Crystal	Symmetry	System	Functional	Remark	Result
pyridine adsorbed on amorphous HfO2 with 6.7 F per nm²	-	coverage 0.84 per nm², intact	HSE06-D3//r²SCAN+rVV10	not checked against measurements; one small patch, and a learned potential made the glass; the surface is metastable, as it has a lower form	adsorption energy (negative if bound) -1.79 eV
monoclinic ZrO2	P21/c	C on O's site next to a vacancy of O, charge -1, spin 1/2, on the O site with 4 Zr at a mean 2.21 Å and the O site with 3 Zr at a mean 2.09 Å, about C1 symmetry, nucleus: Zr with 5 O at 2.07 to 2.32 Å and 1 C at 2.10 Å, 3.47 Å from the atom with the most spin	hybrid DFT (HSE06)	hardly checked against measurements for such a metal; much of the isotropic part may be the PAW potential's error; the isotropic part is numerically unsure by about 3 MHz; the orbital term is left out, and may be large; the isotropic part lacks core polarization	isotropic ⁹¹Zr hyperfine coupling a -1.82 MHz
wurtzite AlN	P63mc	point defect Sn_Al, net spin moment: 0 μB for charge +1, 1 μB for charge 0	HISS	one charge is never the lowest (negative U); such barriers missed their lab check, and real ones can be far lower	Marcus capture barrier (electron capture at charge +1) 0.00 eV
OH-terminated β-Ga2O3(010) (5.8 terminal and 5.8 bridging groups per nm²) after exchange of 2.9 OH groups per nm² for fluorine	-	1.37 nm² slab cell	r²SCAN+rVV10	from a provisional projection	mean F-Ga ICOHP (added F bonded to 1 Ga) -6.25 eV; mean F-Ga bond order ICOBI (added F bonded to 1 Ga) 0.55
InGaZnO4 with an amorphous structure	-	Ga atom (neighbours O at 1.79, 1.86 and 1.93 Å; H at 1.63 Å; nearest metal Ga at 3.28 Å; 1.63 Å from the defect) at an O vacancy holding one H (charge 0; as H on metal; the missing O was bonded to 2 Ga and 1 Zn; nearest metals Zn at 1.8 Å, Ga at 1.9 Å, Ga at 1.9 Å, Zn at 3.2 Å and In at 3.3 Å)	HSE06 on r²SCAN geometries	not checked against measurements; a learned potential made the glass; it may ionize in a larger cell; this method's Ga and In couplings were 30 to 70% too small in two measured radicals; the isotropic part lacks core polarization; this form is never the stable one in HSE06	isotropic ⁶⁹Ga hyperfine coupling 81.8 MHz; principal ⁶⁹Ga hyperfine value (smallest in size) 73.7 MHz; principal ⁶⁹Ga hyperfine value (middle in size) 75.3 MHz; principal ⁶⁹Ga hyperfine value (largest in size) 96.3 MHz
RhF* → Rh* + F* step on the mixed Al–Rh-terminated RhAl(110) slab	-	-	rev-vdW-DF2	this method puts whole depositions too far uphill	reaction energy (each species adsorbed separately) -0.54 eV
methylated amorphous SiO2 (a model of SiOCH), with 2.8 Si-CH3 and 1.4 OH per nm², carrying the product of O-H* + Ru(cymene)(chd) → O-Ru(cymene)(chd·H)*	-	reaction Ru(cymene)(chd·H)* + H2 → RuH(cymene)(chd·H)* + H* (with that H on an atom that held the fragment), supercell area 1.45 nm², p_gas = 10 Pa	transition-state theory on r²SCAN+rVV10	not checked against measurements; a lower path may exist; one patch of a glass that a learned potential made; the slab may have a lower form; with estimated vibrations	log10 of the prefactor of the reaction from the adsorbed state in s⁻¹ (250 °C) 11.6; log10 of the rate constant of the reaction from the adsorbed state in s⁻¹ (250 °C) 0.9
SiH2Cl2 adsorbed on the clean Si-Co-Si-terminated CoSi2(111) surface	-	not dissociated, surface concentration 0.91E14 cm-2	vdW-DF2	not checked against measurements; at best metastable, as a reacted form is lower in r2SCAN+rVV10	adsorption energy (negative if bound) -0.33 eV
4H-SiC(11-20), otherwise H-terminated	-	reaction SiH4(g) → SiH3* + H* (dissociative adsorption; SiH3 goes to the C atom and H to the Si atom) at two bonded surface atoms (bare Si and bare C), in-plane supercell area 1.07 nm²	r²SCAN+rVV10	-	zero-point correction to the activation barrier (from the adsorbed state) 0.01 eV; zero-point correction to the transition-state energy (relative to the separated reactants) 0.08 eV; zero-point correction to the adsorption energy before reaction 0.06 eV; zero-point correction to the reaction energy (from the separated reactants to the product) 0.15 eV
an O vacancy with added H near the interface of amorphous Al2O3 on bixbyite In2O3(001)	-	5.2 Å into the amorphous Al2O3 from interface 1	hybrid DFT (HSE06)	one site in one model; a metastable level; the passivant doesn't stay bonded at the defect; includes a wider rearrangement of the stack; this method missed its lab check	transition level above valence band of bixbyite In2O3 (+2/+1) 1.22 eV
Ni_6/ML-MoS2 (ML = monolayer)	-	lowest-energy structure found, unreacted with the surface	DFT (PBEsol)	the same calculation in r2SCAN+rVV10 missed its lab check	binding energy per atom against isolated adatoms (positive if bound) 0.16 eV; energy to detach one atom as an isolated adatom 0.24 eV; energy per atom relative to the bulk metal 1.26 eV; binding energy per atom against free atoms (positive if bound) 4.20 eV; energy to split into adsorbed clusters of 4 and 2 atoms 0.40 eV; energy to split into adsorbed clusters of 3 and 3 atoms 0.32 eV
amorphous mixed oxide of indium, gallium and zinc in the atomic proportions 4:2:3	-	O atom (bonded to 2 In and 2 Ga; 2.98 Å from the defect) at an O vacancy (charge 0; the missing O was bonded to 1 In, 1 Ga and 1 Zn; nearest metals Ga at 1.5 Å, Zn at 1.6 Å, In at 2.1 Å, In at 3.2 Å and In at 3.4 Å)	HSE06 on r²SCAN geometries	such values missed their lab check; a learned potential made the glass; the sign means little, as η is near 1	quadrupole coupling C_Q of ¹⁷O 2.48 MHz
fluorinated α-Al2O3 (0001) surface with an F coverage of 15.3 nm⁻²	-	reaction Al(NMe2)2* + F* + Ga(NMe2)3(g) → Al(NMe2)3* + GaF(NMe2)2(g) at a top Al atom (originally bonded to 3 O and 3 F), 1.37 nm² slab cell	RPBE//r²SCAN+rVV10	not checked against measurements; a state may be metastable; the last uptake includes an O atom's return to its site	reaction energy of the ligand's uptake 1.30 eV
CCHCO(a) → CHC(a) + CO(a) on the ruthenium (10-15) surface	-	-	rev-vdW-DF2	not checked against measurements	reaction energy (each species adsorbed separately) -1.08 eV
clean In0.5Ga0.5P(110)	-	reaction PH3(g) → PH2* + H* (dissociative adsorption; PH2 goes to the Ga atom and H to the P atom) at two bonded surface atoms (bare Ga and bare P), 1.36 nm² cell	RPBE//r²SCAN+rVV10	not checked against measurements; one random arrangement of the alloy	adsorption energy before reaction (negative if bound) -0.19 eV; reaction energy (from the separated reactants to the product) -0.21 eV
bare Mo(110)	-	reaction GaMe3 → GaMe2* + Me* (GaMe3 = trimethylgallium) at a full inhibitor layer of (dimethylamino)trimethylsilane (bound by SiMe3(NMe2) → SiC5H14N* + ½ H2; 2.0 per nm²), less one molecule per cell,, 1.54 nm² cell	r²SCAN+rVV10	not checked against measurements; from a constrained structure, not a true saddle; the true top may be higher	transition-state energy (relative to the separated reactants) -1.58 eV; activation barrier (from the adsorbed state) 0.38 eV
bixbyite In2O3	-	C_O-H_i associate, lowest-energy configuration for each charge state	hybrid DFT (HSE06)	not checked against measurements	lowest principal value of the elastic dipole (positive if it expands the crystal) (charge -1, Fermi level at the valence band top) 7.3 eV; middle principal value of the elastic dipole (positive if it expands the crystal) (charge -1, Fermi level at the valence band top) 8.4 eV; highest principal value of the elastic dipole (positive if it expands the crystal) (charge -1, Fermi level at the valence band top) 9.2 eV
2×1-reconstructed Si(100) with NH2 and H sharing each dimer and no alternation of the NH2 side along the row	-	reaction N-H* + InMe3 → N-InMe2* + CH4 (first ligand exchange), in-plane supercell area 1.18 nm²	transition-state theory on rev-vdW-DF2//r²SCAN+rVV10	r2SCAN+rVV10 missed its lab check on barriers	log10 of the rate constant of crossing the barrier in s⁻¹ (from the adsorbed state, 100 °C) 1.4; log10 of the rate constant of crossing the barrier in s⁻¹ (from the adsorbed state, 200 °C) 3.8; log10 of the rate constant of crossing the barrier in s⁻¹ (from the adsorbed state, 300 °C) 5.4; log10 of the rate constant of crossing the barrier in s⁻¹ (from the adsorbed state, 400 °C) 6.5
the gas-phase dissociative ionization e⁻ + SiH2(NSi2H6) → SiH(NSi2H6) + H⁺ + 2 e⁻	-	-	PBE0-D3(BJ)//ωB97X-D3(BJ)	not checked against measurements	thermochemical threshold energy at 0 K 16.03 eV
amorphous TiO2 with 4.1 OH per nm²	-	H2 adsorbed on a full inhibitor layer of trimethoxy(propyl)silane (bound by Si(nPr)(OMe)3 + H* → SiC5H13O2* + CH4O; 2.0 per nm²), 1.46 nm² cell, gas at 10 Pa	transition-state theory on ωB97M-V//r²SCAN+rVV10	r2SCAN+rVV10 missed its lab check on layers' densities and losses; one patch of a glass that a learned potential made	log10 of the equilibrium fractional coverage by the intact molecule, ignoring reactions (250 °C) -8.6
gas-phase reaction RuHF2 → RuF + HF	-	-	PBE0-D3(BJ)	not checked against measurements; spin-orbit coupling is treated only roughly	reaction enthalpy at 298 K 191.7 kJ/mol; reaction entropy at 298 K and 1 bar 119 J/(mol K)
the gas-phase dissociative electron attachment e⁻ + Co(NH2)(chd) → Co(chd) + NH2⁻	-	chd: 1,3-cyclohexadiene	B2GP-PLYP-D3(BJ)//ωB97X-D3(BJ)	not checked against measurements; a ground state's spin is unsure; spin-contaminated	thermochemical threshold energy at 0 K 2.88 eV
loss of one I atom from adsorbed SiF2I to the surface, forming SiF2* and I*, on Si-terminated NbSi2(10-12)	-	-	RPBE//rev-vdW-DF2	not checked against measurements	reaction energy (each species adsorbed separately) -0.40 eV
zinc-blende InAs	F-43m	point defect Y_In, uncharged defects, concentration 1×10^20 cm^-3	r²SCAN + T-matrix and Boltzmann transport	this method missed its lab check; the host's gap nearly or wholly closes in this functional	lattice thermal conductivity at 300 K (free paths limited by boundaries to 20 nm) 2.83 W/(m K); lattice thermal conductivity at 300 K (free paths limited by boundaries to 100 nm) 5.40 W/(m K); lattice thermal conductivity at 300 K (free paths limited by boundaries to 1000 nm) 9.25 W/(m K)
zinc-blende ZnSe	F-43m	Mg on Zn's site, neutral, 1e20 defects/cm³, 300 K, relaxation-time approximation	HSE06 (partly with r²SCAN force constants) + T-matrix and Boltzmann transport	the same calculation in r2SCAN missed its lab check	phonon frequency (below which 50% of the heat is carried) 1.4 THz; phonon mean free path (below which 50% of the heat is carried) 92 nm
a-WO3 surface (4.1 OH nm⁻²) representing the native oxide of tungsten	-	reaction O-H* + Hf(OtBu)4 → O-Hf(OtBu)3* + tBuOH (Hf(OtBu)4 = tetrakis(tert-butoxo)hafnium), in-plane cell area 1.46 nm²	r²SCAN+rVV10	one patch of a glass that a learned potential made	length of the new Hf-O bond in the product 2.12 Å
gas-phase ligand exchange Mo((CH3)3CN)2(N(CH3)2)2 + Si2H6 → MoH((CH3)3CN)2(N(CH3)2) + CH3N(CH3)SiH2SiH3	-	-	ωB97M-V//ωB97X-D3(BJ)	-	Eckart tunneling factor at the highest transition state (100 °C) 1; Eckart tunneling factor at the highest transition state (200 °C) 1; Eckart tunneling factor at the highest transition state (300 °C) 1; Eckart tunneling factor at the highest transition state (400 °C) 1
process In(O)H(g) + e⁻ → InH(g) + O⁺(g) + 2e⁻	-	-	CCSD(T)//ωB97X-D3(BJ)	not checked against measurements	thermochemical threshold energy at 0 K 16.92 eV
gas-phase reaction NbCl4(NH2) → NbCl4 + NH2	-	-	r²SCAN-D4//PBE0-D3(BJ)	not checked against measurements	bond dissociation enthalpy at 298 K 281.9 kJ/mol
CHNH on the (111) surface of rhodium	-	-	rev-vdW-DF2	-	shortest bond from adsorbate C to surface Rh 1.98 Å; shortest bond from adsorbate N to surface Rh 2.04 Å; C-H bond length within the adsorbate 1.10 Å; C-N bond length within the adsorbate 1.35 Å; N-H bond length within the adsorbate 1.03 Å
non-centrosymmetric orthorhombic HfO2 (Pca2_1) with a cation-site La fraction of 12.5%, a compensating O-site vacancy fraction of 3.12% and dopant clustering on adjacent sites	-	σ = 0, Hf28La4O62 simulation cell, monodomain, direction 1 = longest axis, direction 3 = +P defined from the fluorite structure	DFT (LDA)	not checked against measurements; the polar phase is strongly distorted	elastic constant C44 40 GPa; elastic constant C55 65 GPa; elastic constant C66 95 GPa
gas-phase insertion reaction of SiH2 with Ta(CH3)3Cl2 giving Ta(SiH2CH3)(CH3)2Cl2	-	-	PBE0-D3(BJ)//ωB97X-D3(BJ)	the same calculation in ωB97M-V missed its lab check on activation energies; a lower saddle may exist	activation enthalpy at 298 K (from separated reactants, singlet path) 5.3 kJ/mol